{"compound": "Cu₃P₄S₃Br₃", "space_group": "No. 62", "system": "oxygen substituting for bromine, 8d site (0.2, 0.05, 0.84)", "method": "r²SCAN with HSE06 band edges", "unpaired electrons (charge +1)": 0.00, "unpaired electrons (charge 0)": 1, "unpaired electrons (charge -1)": 0.00}
{"compound": "LaSb₃Te₆", "space_group": "No. 11", "system": "hydrogen in an interstitial position, under the most favorable growth conditions for the defect", "method": "r²SCAN+rVV10 with HSE06 band edges", "formation energy with Fermi level in mid gap [eV]": 1.61}
{"compound": "Na₁₄Cd₂O₉", "space_group": "No. 147", "system": "chlorine substituting for oxygen, at (0, 0, 0), Wyckoff 1a", "method": "hybrid DFT (HSE06)", "transition level above valence band (+1/0) [eV]": 2.79, "transition level below conduction band (+1/0) [eV]": 0.09}
{"compound": "(101)-oriented ZrNiSi surface", "space_group": "No. 62", "system": "ZrSi-terminated, with Zr beneath", "method": "DFT (r2SCAN)", "tensile surface stress averaged over directions [N/m]": -0.9}
{"compound": "MnPtTeO6", "space_group": "P-31c", "system": "(0001) surface, ending in half a plane of Mn over 3 O, from the bulk band edges", "method": "hybrid DFT (HSE06)", "electron affinity [eV]": 3.75}
{"compound": "h-BN", "space_group": "P63/mmc", "system": "Li on B's site", "method": "DD-RSH-CAM", "zero phonon line (electron capture at charge 0) [eV]": 3.54, "relaxation energy (electron capture at charge 0) [eV]": 0.74, "mean phonon energy (electron capture at charge 0) [meV]": 123, "lower bound on the Huang Rhys factor (electron capture at charge 0)": 6.0, "classical barrier to nonradiative capture (electron capture at charge 0) [eV]": 2.67, "emission peak if radiative (electron capture at charge 0) [eV]": 2.80}
{"compound": "CuHg₂AlTe₄", "space_group": "No. 31", "system": "aluminum vacancy, under the most favorable growth conditions for the defect", "method": "r²SCAN+rVV10 with HSE06 band edges", "remark": "further charges may be stable", "formation energy with Fermi level in mid gap [eV]": 1.03}
{"compound": "(100)-oriented Rb₂BeF₄ surface", "space_group": "No. 62", "system": "Rb-terminated, with F beneath", "method": "DFT (r2SCAN)", "surface energy [J/m2]": 0.34}
{"compound": "Mg₂Si₂As₃P", "space_group": "No. 5", "system": "arsenic vacancy, at (0, 0.7, 0), Wyckoff 2a", "method": "r²SCAN with HSE06 band edges", "transition level above valence band (0/-1) [eV]": 0.99, "transition level below conduction band (0/-1) [eV]": 0.85}
{"compound": "HfZrO4", "space_group": "Pc", "system": "Al on Hf's site next to La on Hf's site, an ordered alloy", "method": "hybrid DFT (HSE06)", "remark": "the host may rearrange around Al_Hf–La_Hf(+2); the host may rearrange around Al_Hf(+1); the host may rearrange around La_Hf(+2)", "binding energy (positive if they attract) (Fermi level at the host's own trapped hole's level) [eV]": 1.30}
{"compound": "Cu3Mo2O9", "space_group": "P-1", "system": "(010) surface, ending in O over O and Mo, from the bulk band edges", "method": "DFT (r2SCAN)", "electron affinity [eV]": 6.68}
{"compound": "double perovskite Sr2NiTeO6", "space_group": "C2/m", "system": "neutral Sr vacancy, Sr-rich", "method": "r²SCAN+U", "formation energy [eV]": 10.22}
{"compound": "(0001)-oriented WMoS₄ surface", "space_group": "No. 187", "system": "S-terminated, with Mo beneath and, on the other side, S-terminated, with W beneath", "method": "r²SCAN+rVV10", "mean surface energy [J/m²]": 0.20, "cleavage energy [meV/Å²]": 24.6, "mean tensile surface stress averaged over directions [N/m]": 0.0}
{"compound": "YWB4", "space_group": "Pbam", "system": "(100) surface, ending in B (out of YWB) over B, YW (out of YWB), B, B, B, B, YWB, B, B, YWB and B, from the bulk band edges", "method": "hybrid DFT (HSE06)", "electron affinity [eV]": 4.12}
{"compound": "β-Ga₂O₃", "space_group": "No. 12", "system": "carbon substituting for oxygen neighboring lithium substituting for gallium", "method": "hybrid DFT (HSE06)", "net spin moment (charge +2) [μB]": 0}
{"compound": "Dy4B4O11F2", "space_group": "C2/c", "system": "(001) surface, ending in B over O and O", "method": "DFT (r2SCAN)", "outer atoms move out from slab middle (B) [Å]": -0.48}
{"compound": "Ti2ZnGa3", "space_group": "Cmmm", "system": "(001) surface, ending in half a plane of ZnGa2 over Ti2Ga", "method": "DFT (r2SCAN)", "tensile surface stress averaged over directions [N/m]": 1.8}
{"compound": "SmRh3B", "space_group": "Pm-3m", "system": "(111) surface, ending in B over SmRh3", "method": "DFT (r2SCAN)", "work function [eV]": 4.58}
{"compound": "Te₂O₃F₂", "space_group": "No. 2", "system": "oxygen vacancy, site multiplicity 2, Wyckoff letter i, coordinates 0.39, 0.15, 0.07", "method": "hybrid DFT (HSE06)", "remark": "further charges may be stable", "transition level above valence band (+2/0) [eV]": 2.32, "transition level below conduction band (+2/0) [eV]": 2.34, "transition level above valence band (0/-2) [eV]": 3.39, "transition level below conduction band (0/-2) [eV]": 1.27}
{"compound": "InP", "system": "cobalt hopping between interstitial positions, singly positive, unpaired electrons: 2", "method": "RPA+ on r²SCAN's orbitals", "remark": "The search reached its limit of time before it had tried every likely hop, so a lower path is likelier than usual", "migration barrier (in all three dimensions) [eV]": 0.45}
{"compound": "VRuAs", "space_group": "No. 216", "system": "nitrogen substituting for arsenic", "method": "r²SCAN with HSE06 band edges", "remark": "further charges may be stable", "emission width at 300 K (electron capture at charge +2) [eV]": 0.20}
{"compound": "(001)-oriented La₂CrN₄ surface", "space_group": "No. 62", "system": "La-terminated, with 2 N beneath", "method": "DFT (r2SCAN)", "outer atoms move out from slab middle (La) [Å]": -0.21}
{"compound": "BiNi2Te3", "space_group": "C2/m", "method": "r²SCAN+rVV10", "calculated layer band gap [eV]": 0.00}
{"compound": "zincblende BP", "system": "copper in an interstitial position, under the most favorable growth conditions for the defect", "method": "r²SCAN with HSE06 band edges", "formation energy with Fermi level in mid gap [eV]": 4.00}